Simulation summary

With DFT-PBEsol, we obtain for the (1 0 1) surface plane of t-HfO$_2$ (slab thickness = 11.9 Å) (remark: doubtful: it includes the strain energy of another functional's geometry) a surface energy σ of 1.35 J m-2. With PET-MAD-S 1.6+D3(BJ) (machine-learned potential), we obtain for the (0 1 0) surface plane of GaB$_2$N$_2$As [Cm, no. 8] (slab thickness = 7.5 Å) a surface energy σ of 0.53 J m-2. With PW91, we obtain for the (0 1 0) surface plane of orthorhombic CsPbBr$_3$ (slab thickness = 9.3 Å) (remark: doubtful: it includes the strain energy of another functional's geometry) a surface energy σ of 0.13 J m-2. With PET-MAD-S 1.6 (machine-learned potential), we obtain for the (11-20) surface of Cd2AsCl [P3m1] (6.8 Å film) a surface energy σ of 0.26 J m-2.